{"compound": "Rb4FeSbCl12", "space_group": "P4/mmm", "system": "neutral Cl vacancy (site 2 of 4), 36-atom cell, from the pure elements", "method": "DFT-PBE", "formation enthalpy [eV]": 1.16}
{"compound": "CdMn3Te4", "space_group": "P-3m1", "system": "(10-10) surface, 3.7 Å film", "method": "DFT-PBE", "remark": "not the ground state", "magnetic moment per atom [μ_B/atom]": 1.55}
{"compound": "YSc₂AlN₄", "space_group": "#10", "system": "neutral point defect V_Sc (site 2 of 2), periodic cell with 32 atoms", "method": "rSCAN", "remark": "doubtful: the moment doesn't fit the electron count, so bands are partly filled on this k-mesh", "computed max. energy gap near EF [eV]": 0.822, "computed highest occupied to lowest unoccupied eigenvalue gap [eV]": 0.000}
{"compound": "IrO₂ (iridium(IV) oxide)", "space_group": "#136", "system": "neutral point defect V_Ir, periodic cell with 24 atoms", "method": "r²SCAN+rVV10", "average DOS within approximately ±0.4 eV of the Fermi level [states/eV per atom]": 0.522}
{"compound": "ScNbO₄ (scandium orthoniobate)", "space_group": "#15", "method": "DFT-PBE", "remark": "doubtful", "hole effective mass (harmonic mean over directions) [m_0]": 2.449}
{"compound": "HfWCo2Si2", "space_group": "Pmc21", "system": "(010) surface, 14.1 Å film", "method": "DFT-PBE", "surface energy σ [J/m^2]": 2.74}
{"compound": "ZrTaC₂", "space_group": "#123", "method": "WC", "average DOS within approximately ±0.4 eV of the Fermi level [states/eV per atom]": 0.256}
{"compound": "Sn₅Si₃", "space_group": "#215", "method": "DFT-PBEsol", "average volume per atom [Å³/atom]": 28.8}
{"compound": "HfS₃ (hafnium trisulphide)", "space_group": "#11", "system": "two-dimensional structure, 1 ML", "method": "PBE+D3(BJ)", "heat of formation [eV atom⁻¹]": -1.31}
{"compound": "CuPt-ordered InGaAs₂", "system": "(11-20) facet, slab thickness = 6.2 Å", "method": "RPBE", "electron affinity χ [eV]": 4.37}
{"compound": "wurtzite carborundum", "system": "neutral point defect C_Si, periodic cell with 48 atoms", "method": "DFT (r2SCAN)", "computed max. energy gap near EF [eV]": 2.658, "computed highest occupied to lowest unoccupied eigenvalue gap [eV]": 2.658, "experimental value": "undoped SiC (2H, P63mc): band gap = 3.3 eV"}
{"compound": "Mg₂AgCuAs₂", "space_group": "#115", "system": "point defect P_As, sublattice concentration 1/8", "method": "AM05", "remark": "doubtful: it includes the strain energy of another functional's geometry", "substitutional energy [eV]": -0.02}
{"compound": "alpha-NaS", "space_group": "P-62m", "system": "(10-10) surface, 17.7 Å film", "method": "hybrid DFT (HSE06)", "computed minimum direct energy gap [eV]": 2.359}
{"compound": "V2CN", "space_group": "P4/mmm", "system": "(110) surface, 6.2 Å film", "method": "DFT (r2SCAN)", "remark": "doubtful: it includes the strain energy of another functional's geometry", "surface energy σ [J/m^2]": 1.38}
{"compound": "KNbO₃ (potassium metaniobate)", "space_group": "#38", "system": "neutral point defect V_Nb, periodic cell with 30 atoms", "method": "DFT (r2SCAN)", "total spin moment per cell [μ_B]": 1, "maximum local spin moment [μ_B]": 0.333}
{"compound": "Ge₇Si", "space_group": "#160", "system": "neutral point defect V_Ge (site 3 of 7), 32-atom simulation cell, Ge-rich chemical potentials", "method": "MACE-MPA-0 (machine-learned potential)", "formation enthalpy [eV]": 1.75}